DFT results

## ZnSn2Se4 (space group #5)
r2SCAN+rVV10 results
average partial charge on zinc by Bader partitioning: 0.81 e
average partial charge on tin by Bader partitioning: 1.09 e
average partial charge on selenium by Bader partitioning: -0.75 e

## Ti (space group #63)
DFT (r2SCAN) results
ρ × λ (worst axis): 15.9 ×10⁻¹⁶ Ω m²
spin polarization of the current: 21 %

## K3Ra2UO6 (space group #12)
r2SCAN+U results
V/N: 20.2 Å3/atom

## CuAu5In2 (space group #55)
DFT (r2SCAN) results
ε″ (interband, 0.5 eV): 110
ε″ (interband, 0.75 eV): 43
ε″ (interband, 1 eV): 25
ε″ (interband, 1.25 eV): 19
ε″ (interband, 1.5 eV): 17
ε″ (interband, 2 eV): 13